Computed values

Q: What does r²SCAN give for a near-interface Si dangling bond with three O back-bonds at SiO2/Si(111) (4.8 Å into the amorphous SiO2 from interface 2, total charge 0, reaction: Si• + H2 → Si-H + H) (remark: one path at one site in one model; only H's modes are counted; the same calculation in HSE06 missed its lab check)?
A: The zero-point correction to the forward barrier (with hydrogen) is -0.131 eV, the zero-point correction to the forward barrier (with deuterium) is -0.093 eV, the zero-point correction to the reverse barrier (with hydrogen) is -0.045 eV, the zero-point correction to the reverse barrier (with deuterium) is -0.032 eV, the zero-point correction to the reaction energy (with hydrogen) is -0.086 eV and the zero-point correction to the reaction energy (with deuterium) is -0.061 eV.

Task: estimate the r²SCAN result for an O vacancy near the interface of nitrided SiO2 on the polar faces of 4H-SiC (0.4 Å into the amorphous SiO2 from interface 1, the Si face, (0001), of 4H-SiC against nitrided SiO2, total charge 0, reaction: Si-Si + H2 → Si-H + H-Si) (remark: one path at one site in one model; may include a change elsewhere in the stack; only H's modes are counted; not checked against measurements).
Answer: zero-point correction to the forward barrier (with hydrogen) 0.039 eV, zero-point correction to the forward barrier (with deuterium) 0.027 eV, zero-point correction to the reverse barrier (with hydrogen) -0.103 eV, zero-point correction to the reverse barrier (with deuterium) -0.073 eV, zero-point correction to the reaction energy (with hydrogen) 0.141 eV and zero-point correction to the reaction energy (with deuterium) 0.100 eV

Q: What does r²SCAN give for regular zinc-oxygen bond near the interface of amorphous Al2O3 on amorphous InGa3Zn2O8 (0.5 Å into the amorphous InGa3Zn2O8 from interface 2, total charge 0, reaction: Zn-O + H2 → Zn-H + H-O) (remark: one path at one site in one model; the H2 is bound to the site; the start is hardly a minimum; only H's modes are counted, with one too many at the saddle; not checked against measurements)?
A: The zero-point correction to the forward barrier (with hydrogen) is -0.011 eV, the zero-point correction to the forward barrier (with deuterium) is -0.008 eV, the zero-point correction to the reverse barrier (with hydrogen) is -0.063 eV, the zero-point correction to the reverse barrier (with deuterium) is -0.045 eV, the zero-point correction to the reaction energy (with hydrogen) is 0.052 eV and the zero-point correction to the reaction energy (with deuterium) is 0.037 eV.

Q: What does r²SCAN give for a regular O atom near the amorphous Al2O3/bixbyite In2O3(001) heterojunction (3.0 Å into the amorphous Al2O3 from interface 1, total charge +1, reaction: O-H → H on another O, sought towards the channel's middle) (remark: one path at one site in one model; only H's modes are counted, with one too many at the saddle; not checked against measurements)?
A: The zero-point correction to the forward barrier (with hydrogen) is -0.094 eV, the zero-point correction to the forward barrier (with deuterium) is -0.066 eV, the zero-point correction to the reverse barrier (with hydrogen) is -0.084 eV, the zero-point correction to the reverse barrier (with deuterium) is -0.059 eV, the zero-point correction to the reaction energy (with hydrogen) is -0.010 eV and the zero-point correction to the reaction energy (with deuterium) is -0.007 eV.